{"formula": "PbCu3InS4", "sg": "Ama2", "case": "on the lattice of BaCu3InS4", "xc": "HSE06", "absorption edge at α = 10 μm⁻¹ [eV]": 2.416, "reflectance at 589 nm [%]": 30.66, "n at 589 nm": 3.471, "extinction coefficient k at 589 nm": 0.175, "n at 193 nm": 2.299, "extinction coefficient k at 193 nm": 1.949}
{"formula": "Sn₃GePb₁₀", "sg": "R3m", "xc": "PET-MAD-S 1.6 (machine-learned potential)", "lowest optical-branch frequency at the BZ center (negative for an imaginary mode) [1/cm]": 10.65}
{"formula": "NiIn₂S₄ (nickel indium sulfide)", "sg": "I4̄", "xc": "HSE12", "largest local spin magnetic moment μ_spin [μ_B]": 1.549}
{"formula": "TaCoSi", "sg": "F-43m", "xc": "PBEsol", "shear sound speed (polycrystalline) [km s⁻¹]": 3.416, "θ_D from elastic constants [K]": 464.8}
{"formula": "In₂AsPS₆", "sg": "Pmmn", "xc": "PBEsol", "mean atomic volume [Å^3/atom]": 23.2}
{"formula": "LaYO₂Te", "sg": "I4mm", "case": "(001) plane strained biaxially by -1.6%", "xc": "PBEsol", "directionally averaged hole effective mass (harmonic mean) [m_e]": 0.438, "energy relative to the unstrained structure [meV atom⁻¹]": 6.120, "half-trace of the in-plane stress tensor (compression negative) [GPa]": -3.119}
{"formula": "GdVO₄ (gadolinium vanadate)", "sg": "I4₁/amd", "xc": "LDA+U+SOC", "calculated E_gap [eV]": 3.03}
{"formula": "Sc₃Ti₅N₈", "sg": "R3̄m", "xc": "PBEsol", "electronic DOS in a window of about ±0.4 eV centered on the Fermi energy [states/eV per atom]": 0.347}
{"formula": "AsF3", "sg": "P63/mmc", "xc": "HSE03", "absorption edge at α = 10 μm⁻¹ [eV]": 4.634, "reflectance at 589 nm [%]": 13.89, "n at 589 nm": 2.188, "extinction coefficient k at 589 nm": 0.000, "n at 193 nm": 1.860, "extinction coefficient k at 193 nm": 1.385}
{"formula": "NiGeOS", "sg": "P4/nmm", "xc": "LDA", "electronic DOS in a window of about ±0.2 eV centered on the Fermi energy [states/eV per atom]": 0.462}
{"formula": "YGeTeO6", "sg": "P312", "xc": "r2SCAN", "remark": "doubtful: the average over energy may be far from the value at the Fermi level itself, and can even change the other way", "electronic DOS in a window of about ±0.2 eV centered on the Fermi energy [states/eV per atom]": 0.483}
{"formula": "Cr2PdCu", "sg": "P4/mmm", "xc": "PBEsol+DMFT", "largest long-lived d-shell local moment in the paramagnetic state [μ_B]": 3.810, "largest instantaneous d-shell magnetic moment [μ_B]": 3.990}